{"formula": "the reaction Ir(chd)* + O* → Ir(cyclo[CH2CHCHCHCHCH])* + OH* on Ir(211)", "case": "chd: 1,3-cyclohexadiene", "xc": "rev-vdW-DF2", "length of the breaking C-H bond in the transition state [Å]": 1.36, "transition-state H–O distance for the bond being formed [Å]": 1.25, "absolute value of the transition-state imaginary frequency, frozen slab [cm^-1]": 1417, "Q_ads^TS (Bader, net) [e]": -0.35, "ΔZPE‡ (forward) [eV]": -0.10}
{"formula": "step in which adsorbed CHCHCCHO and adsorbed O react to give adsorbed CHCHCCO and adsorbed OH on Ru(10-15)", "xc": "rev-vdW-DF2", "length of the breaking C-H bond in the transition state [Å]": 1.46, "transition-state H–O distance for the bond being formed [Å]": 1.32, "absolute value of the transition-state imaginary frequency, frozen slab [cm^-1]": 1684, "Q_ads^TS (Bader, net) [e]": -1.95, "ΔZPE‡ (forward) [eV]": -0.20}
{"formula": "step in which adsorbed CHCHCHCHCHC and adsorbed O react to give adsorbed CCHCHCHCHC and adsorbed OH on Rh(111)", "xc": "rev-vdW-DF2", "length of the breaking C-H bond in the transition state [Å]": 1.43, "transition-state H–O distance for the bond being formed [Å]": 1.28, "absolute value of the transition-state imaginary frequency, frozen slab [cm^-1]": 1715, "Q_ads^TS (Bader, net) [e]": -1.20, "ΔZPE‡ (forward) [eV]": -0.15}
{"formula": "dissociation of adsorbed CH2CHC into adsorbed CHCHC and H on Mo(321)", "xc": "rev-vdW-DF2", "length of the breaking C-H bond in the transition state [Å]": 1.61, "absolute value of the transition-state imaginary frequency, frozen slab [cm^-1]": 1002, "Q_ads^TS (Bader, net) [e]": -1.53, "ΔZPE‡ (forward) [eV]": -0.14}
{"formula": "reaction CoCp2* → Co(cyclo[CCHCHCHCH])(Cp)* + H* on Co/Si-terminated CoSi(100)", "xc": "rev-vdW-DF2", "length of the breaking C-H bond in the transition state [Å]": 1.55, "absolute value of the transition-state imaginary frequency, frozen slab [cm^-1]": 668, "Q_ads^TS (Bader, net) [e]": 0.26, "ΔZPE‡ (forward) [eV]": -0.11}
{"formula": "reaction Co(iPr-amd)2* → Co(CH3CH(CH2)NC(CH3)NCH(CH3)CH3)(iPr-amd)* + H* on Al/Co-terminated CoAl(110)", "case": "iPr-amd: N,N'-diisopropylacetamidinate", "xc": "rev-vdW-DF2", "length of the breaking C-H bond in the transition state [Å]": 1.48, "absolute value of the transition-state imaginary frequency, frozen slab [cm^-1]": 933, "Q_ads^TS (Bader, net) [e]": -1.30, "ΔZPE‡ (forward) [eV]": -0.06}